Q: What does SOGGA give for Sc₄AgAl₃ (Pmmm, #47)?
A: The formation energy is -0.4 eV per atom.

Task: estimate the SCAN result for BaSb₂Te₄ (R3̄m, #166).
Answer: mean electron effective mass 0.14 electron masses

Q: What does SevenNet-0+D3(BJ) (machine-learned potential) give for ordered Hf₀.₂₅Zr₀.₇₅F₂ (R3m, #160)?
A: The shear modulus (Hill average) is 29.92 GPa, the Young's modulus (Hill average) is 80.17 GPa, the elastic constant C11 is 204.4 GPa, the elastic constant C12 is 132.7 GPa, the elastic constant C13 is 50.30 GPa and the elastic constant C33 is 63.57 GPa.

Q: What does HSE give for AgCuGa₂O₄ (P6̄m2, #187) (-1.2% biaxial strain in the (0001) plane)?
A: The calculated smallest direct gap is 3.109 eV, the energy relative to the unstrained cell is 3.339 meV/atom and the mean in-plane stress, positive in tension is -3.963 GPa.

Q: What does optB86b-vdW give for Au4Zn2Al (I4/mmm)?
A: The density of states within about 0.2 eV of the Fermi level is 0.293 states/eV per atom.

Q: What does r²SCAN give for RbScC₂S₆ (R3̄, #148)?
A: The density is 2.283 g/cm³, the mean distance to the nearest neighbour is 1.967 Å, the lattice constant a is 5.982 Å, the lattice constant c is 24.43 Å and the mean distance from S to its nearest neighbour is 1.713 Å.

Task: estimate the HSE result for BaSrAgBi (F4̄3m, #216) (+3% biaxial strain in the (111) plane).
Answer: volume 37 Å³ per atom

Q: What does HSE give for In₂Al₂N₃P (Pmm2, #25)?
A: The lowest optical phonon at the zone centre (negative if imaginary) is 84.89 cm⁻¹.

Q: What does PET-MAD-S 1.6 (machine-learned potential) give for TaCu5 (P-62m)?
A: The lowest optical phonon at the zone centre (negative if imaginary) is 96.88 cm⁻¹.

Task: estimate the r2SCAN+rVV10 result for SnPb₂O₄ (P1, #1).
Answer: volume 18 Å³ per atom

Q: What does r²SCAN give for rock-salt YN (Fm-3m) (+3% uniaxial strain along [001], other dimensions held)?
A: The lowest optical phonon at the zone centre (negative if imaginary) is 52.24 cm⁻¹.

Task: estimate the GGA-PBEsol result for ZrRuIrAl (F4̄3m, #216).
Answer: formation energy -0.9 eV per atom